Simulation summary

MnBiS₂Cl (C2/m, #12) by GGA-PBEsol → net magnetic moment μ 1.0 Bohr magnetons per atom
ordered Ta₀.₅Nb₀.₅P (Pmm2, #25) by GGA-PBE → D(E) averaged from about 0.4 eV below to about 0.4 eV above E_F 0.233 states/eV per atom